Computed values

r²SCAN predicts that the (010) surface of WMoGeSi$_3$ (Amm2) (4.6 Å film) has a surface energy σ of 2.1 J/m2.